Calculated properties

ωB97M-V/SMD//B3LYP-D4 run on aqueous-phase Si–O bond scission by HF + H3O⁺ in the SiGe model cluster SiH2(GeH3)-OH, explicit solvation by 3 extra waters, 1 molar etchant in preassociated form, associative channel (remark: this method missed its lab check; the change with temperature is unreliable) finished: largest free energy barrier at 80 °C measured from the reactants or any preceding minimum = 55.8 kJ mol⁻¹, log10 of the pseudo-first-order Eyring rate constant per bond in s⁻¹ at 80 °C and 1 mol/L preassociated etchant = 4.6
r²SCAN run on Pca2₁ Hf0.5Zr0.5O2 with 6.25% La on cation sites and 3.12% H on anion sites, at zero stress, single quasirandom Hf15Zr15La2O62H2 supercell without domain walls, tensor axes: 1 long axis, 3 along P (P = 0 in fluorite) (remark: not checked against measurements) finished: stiffness coefficient C44 = 88 GPa, stiffness coefficient C55 = 80 GPa, stiffness coefficient C66 = 115 GPa
LAK on r²SCAN geometries run on amorphous phase of In-Ga-Zn-O with 2:3:1 cation stoichiometry, In atom (bonded to 6 O; 2.98 Å from the defect) at interstitial H (charge +1; as a hydroxyl; nearest metals Ga at 2.3 Å, Ga at 2.6 Å, In at 2.6 Å, In at 3.0 Å and Ga at 3.0 Å) (remark: such values missed their lab check, which had only other elements; a learned potential made the glass) finished: ¹¹⁵In NMR quadrupolar coupling parameter C_Q = -307 MHz
r²SCAN+rVV10 run on atomic N adsorbed on β-Si3N4(0001) with 6.0 Cl and 6.0 NH per nm², coverage 0.67 per nm², reacted: NCl (with Cl from the surface, on Si) (remark: not checked against measurements; other products may be lower) finished: reaction energy for chemisorption from the gas, with reaction at the surface (negative = exothermic) = -1.64 eV
RPBE on r²SCAN geometries run on an extra Hf atom in amorphous Ni50Zr50, relaxed from the largest voids, mean over sites (remark: the same calculation in r2SCAN missed its lab check; a learned potential made the glass; other atoms move most in some hops; single hops understate the barrier to diffusion) finished: min Em (single hop) = 1.10 eV
rev-vdW-DF2 run on hydroxylated α-Al2O3(0001) (15.3 bridging OH/nm²), band of the Al-O stretch of OH bonded to two Al (4 modes per cell) at the reacting site after the step O-H* + MoOCl4 → O-MoOCl3* + HCl, lateral cell size 1.4 nm² (remark: such values missed their lab check in r2SCAN+rVV10; the product may have lower forms; less sure, as it couples to atoms that were held) finished: harmonic vibrational frequency (intensity-weighted average) = 674 1/cm
r²SCAN run on P at the Σ13 (431)[-111] symmetric tilt grain boundary in fcc Cu, substituting on the most compressed Cu site, one solute atom per 0.98 nm² (remark: this method missed its lab check) finished: dopant or impurity segregation energy, bulk Cu substitutional site as zero (negative if trapped) = -0.11 eV
HSE06 run on c-Si, Te(Si)–Sb(Si) complex, charge 0, spin 1/2, about C3v symmetry, nucleus: Te with 3 Si at 2.56 to 2.57 Å and 1 Sb at 3.25 Å, part of the defect, 2.56 Å from the atom with the most spin (remark: the cell is far too small for this state) finished: ∫(ρ↑ − ρ↓) dV over the atom's Voronoi cell = 0.026 electrons, PAW-sphere s spin population of the atom = 0.026 electrons, p-orbital spin population in the atom's PAW sphere = -0.004 electrons, d-projected spin magnetization within the atom's PAW sphere = 0.005 electrons
PBEsol ΔSCF on r²SCAN+rVV10 geometries run on clean rutile TiO2(110) surface, Cl atom (in Cl3Si; bonded to Si; Cl-Si 2.05 Å; one of 2 alike) of the adsorbed product of the step Si2Cl6 → SiCl3* + SiCl3* (SiCl3 = trichlorosilyl), adsorbate coverage of 0.87 per nm² (remark: its lab check passed, but had no case like this; the product may have lower forms) finished: BE(Cl 2p3/2) relative to E_vac of the surface prior to adsorption (single-line experimental calibration) = 204.37 eV
ωB97X-D3(BJ) run on gaseous Rh(CH3N(CH3)NH)F5 (remark: a species has a lower, rearranged form) finished: dipole moment μ = 16.68 D
HSE06 run on monoclinic ZrO2 (space group P2_1/c, No. 14), v(O)–Al(Zr) complex, charge 0, spin 1/2, on the O site with 3 Zr at a mean 2.09 Å, about C1 symmetry, nucleus: O with 1 Al at 1.92 Å and 2 Zr at 2.04 to 2.07 Å, 3.7 Å from the atom with the most spin finished: isotropic part of the ¹⁷O hyperfine tensor = -12.2 MHz, ¹⁷O dipolar hyperfine coupling T (A∥ = a_iso + 2T) = -2.17 MHz, ∫(ρ↑ − ρ↓) dV over the atom's Voronoi cell = 0.035 electrons, PAW-sphere s spin population of the atom = 0.001 electrons, p-orbital spin population in the atom's PAW sphere = 0.010 electrons
HSE06-D3//r²SCAN+rVV10 run on C2H4 adsorbed on hydroxylated bixbyite Y2O3(111), with 3.1 bridging OH per nm², coverage 0.52 per nm², intact (remark: not checked against measurements) finished: adsorption energy (negative if bound) = -0.54 eV